| Compound | Case | Functional | Remark | Result |
|---|---|---|---|---|
| amorphous In-Ga-Zn oxide (In:Ga:Zn = 2:1:1) | Zn atom (bonded to 4 O at 1.95 to 2.05 Å), defect-free, quenched sample 8 | r2SCAN meta-GGA | such values missed their lab check; a learned potential made the glass | quadrupole coupling C_Q of ⁶⁷Zn 21.7 MHz; field-gradient asymmetry η 0.53 |
| a-InGaZnO (In:Ga:Zn = 1:1:2) | Zn atom (bonded to 3 O and 1 H; to 3 O without the defect; 1.78 Å from the defect) at an O vacancy holding one H (charge -1; as H on metal; the missing O was bonded to 2 Ga and 1 Zn; nearest metals Ga at 1.5 Å, Ga at 1.7 Å, Zn at 2.1 Å, Zn at 3.2 Å and Zn at 3.4 Å) | LAK on r2SCAN geometries | such values missed their lab check; a learned potential made the glass; metals trap two of the electrons, and in HSE06 such forms are almost never as stable as charge +1 | quadrupole coupling C_Q of ⁶⁷Zn 36.8 MHz |